Computed values

compound  system  method  remark  adsorption energy before reaction, E(adsorbed) − E(separated) [eV]  reaction energy with the separated reactants as the zero of energy, to the product [eV]
hydrogen-terminated Si(001)-2×1 surface  reaction SiCl2(g) + H* → SiHCl2* (insertion in a surface bond) at a surface Si atom, 2.36 nm² cell  HSE06-D3(BJ)//r²SCAN+rVV10  not checked against measurements  -0.94  -2.18